DFT results

With Meep, on r2SCAN, we obtain for Ti3Mo3B4 [Amm2] a contrast of the reticle's dense line/space pattern of 93.6 % and a reticle-induced offset in best focus between two pitches of 7.5 nm. With Meep, on r2SCAN, we obtain for NiRh6Ga5 [#71] a contrast of the reticle's dense line/space pattern of 99.1 % and a reticle-induced offset in best focus between two pitches of 7.0 nm. With Meep, on r2SCAN, we obtain for WRe3 [#187] a contrast of the reticle's dense line/space pattern of 90.9 % and a reticle-induced offset in best focus between two pitches of 10.2 nm. With Meep, on r2SCAN, we obtain for TiW3P4 [P-6m2] a contrast of the reticle's dense line/space pattern of 95.0 % and a reticle-induced offset in best focus between two pitches of 5.5 nm. With Meep, on r2SCAN, we obtain for Ca2FeAlPO3 [#129] a contrast of the reticle's dense line/space pattern of 100 % and a reticle-induced offset in best focus between two pitches of 14.1 nm. Calculations on Ca7Tl3N2 [#65] with Meep, on r2SCAN yield a contrast of the reticle's dense line/space pattern of 95.5 % and a reticle-induced offset in best focus between two pitches of 13.0 nm. With Meep, on r2SCAN, we obtain for WMoB [Fmmm] a contrast of the reticle's dense line/space pattern of 94.0 % and a reticle-induced offset in best focus between two pitches of 6.2 nm. With Meep, on r2SCAN, we obtain for Au2ZnGa2 [#194] a contrast of the reticle's dense line/space pattern of 94.2 % and a reticle-induced offset in best focus between two pitches of 14.8 nm. With Meep, on r2SCAN, we obtain for LuMoC2 [#166] a contrast of the reticle's dense line/space pattern of 93.9 % and a reticle-induced offset in best focus between two pitches of 6.9 nm. Calculations on Ag2AsSe3 [#44] with Meep, on r2SCAN+rVV10 yield a contrast of the reticle's dense line/space pattern of 98.8 % and a reticle-induced offset in best focus between two pitches of 6.3 nm. Calculations on chalcopyrite ZnSnAs2 [I-42d] with Meep, on r2SCAN+rVV10 with the gap of HSE06 yield a contrast of the reticle's dense line/space pattern of 91.8 % and a reticle-induced offset in best focus between two pitches of 10.0 nm. With Meep, on r2SCAN+rVV10, we obtain for YCuIn2 [#63] a contrast of the reticle's dense line/space pattern of 92.2 % and a reticle-induced offset in best focus between two pitches of 13.2 nm. With Meep, on r2SCAN, we obtain for W3Mo4 [I4/mmm] a contrast of the reticle's dense line/space pattern of 90.2 % and a reticle-induced offset in best focus between two pitches of 12.7 nm.